- Ga-Zn-O in the amorphous phase (Ga:Zn at. ratio 2:1), Ga atom (bonded to 5 O; to 4 O without the defect; 2.49 Å from the defect) at interstitial H (charge -1; as a hydroxyl; nearest metals Ga at 2.5 Å, Zn at 2.6 Å, Ga at 2.7 Å, Zn at 2.7 Å and Zn at 2.9 Å): LAK on r²SCAN geometries (remark: such values missed their lab check; a learned potential made the glass; metals trap two of the electrons; includes a lasting rearrangement of the glass) ⁷¹Ga quadrupole coupling C_Q (eQV_zz/h) -17.0 MHz
- Ga-Zn-O in the amorphous phase (Ga:Zn at. ratio 5:1), Ga atom (with a share of the trapped electrons; neighbours O at 1.88, 1.91 and 1.96 Å; nearest metal Zn at 2.36 Å; 3.47 Å from the defect) at interstitial H (charge -1; as a hydroxyl; nearest metals Zn at 2.2 Å, Ga at 2.6 Å, Ga at 2.7 Å, Ga at 2.8 Å and Ga at 2.9 Å): HSE06 on r²SCAN geometries (remark: such values missed their lab check; a learned potential made the glass; metals trap two of the electrons; includes a lasting rearrangement of the glass) ⁷¹Ga quadrupole coupling C_Q (eQV_zz/h) -31.1 MHz, EFG asymmetry parameter η 0.26
- In-Ga-O in the amorphous phase (In:Ga at. ratio 1:5), Ga atom (bonded to 4 O at 1.80 to 1.94 Å) (the lower in coupling of 2 such), defect-free, melt-quenched sample 5: HSE06 on r²SCAN geometries (remark: such values missed their lab check; a learned potential made the glass) ⁷¹Ga quadrupole coupling C_Q (eQV_zz/h) 19.0 MHz
- amorphous Ga2O3, Ga atom (bonded to 4 O; 3.74 Å from the defect) at interstitial H (charge +1; as a hydroxyl; nearest metals Ga at 2.5 Å, Ga at 2.5 Å, Ga at 2.8 Å, Ga at 2.9 Å and Ga at 3.2 Å): LAK on r²SCAN geometries (remark: such values missed their lab check; a learned potential made the glass; includes a lasting rearrangement of the glass; the sign means little, as η is near 1) ⁷¹Ga quadrupole coupling C_Q (eQV_zz/h) 21.3 MHz
- amorphous 1:4:1 indium-gallium-zinc oxide, Ga atom (bonded to 5 O; 3.97 Å from the defect) at interstitial H (charge -1; as a hydroxyl; nearest metals Ga at 2.5 Å, Zn at 2.5 Å, Ga at 2.5 Å, Ga at 2.5 Å and Ga at 2.7 Å): LAK on r²SCAN geometries (remark: such values missed their lab check; a learned potential made the glass; metals trap two of the electrons, and in HSE06 such forms are almost never as stable as charge +1; includes a lasting rearrangement of the glass) ⁷¹Ga quadrupole coupling C_Q (eQV_zz/h) 16.6 MHz
- amorphous 2:3:1 indium-gallium-zinc oxide, Ga atom (bonded to 5 O; 3.78 Å from the defect) at interstitial H (charge -1; as H on metal; nearest metals Zn at 1.7 Å, Zn at 2.0 Å, In at 2.4 Å, In at 2.8 Å and Ga at 3.6 Å): r2SCAN (remark: such values missed their lab check; a learned potential made the glass; usually not the lowest form at this charge; includes a lasting rearrangement of the glass) ⁷¹Ga quadrupole coupling C_Q (eQV_zz/h) -12.4 MHz, EFG asymmetry parameter η 0.34
- In-Ga-O in the amorphous phase (In:Ga at. ratio 1:2), Ga atom (bonded to 5 O; to 6 O without the defect; 2.31 Å from the defect) at an O vacancy (charge 0; the missing O was bonded to 3 Ga; nearest metals Ga at 1.6 Å, Ga at 1.7 Å, Ga at 2.3 Å, Ga at 2.9 Å and Ga at 3.1 Å): LAK on r²SCAN geometries (remark: such values missed their lab check; a learned potential made the glass) ⁷¹Ga quadrupole coupling C_Q (eQV_zz/h) -16.3 MHz
- amorphous Ga-Zn oxide (Ga:Zn = 1:5), Ga atom (bonded to 4 O at 1.81 to 1.89 Å), defect-free, quenched sample 6: r2SCAN (remark: such values missed their lab check; a learned potential made the glass; the sign means little, as η is near 1) ⁷¹Ga quadrupole coupling C_Q (eQV_zz/h) -12.0 MHz, EFG asymmetry parameter η 0.94
- Ga-Zn-O in the amorphous phase (Ga:Zn at. ratio 1:1), Ga atom (bonded to 4 O at 1.81 to 1.97 Å), defect-free, melt-quenched sample 8: r2SCAN (remark: such values missed their lab check; a learned potential made the glass) ⁷¹Ga quadrupole coupling C_Q (eQV_zz/h) -20.3 MHz, EFG asymmetry parameter η 0.88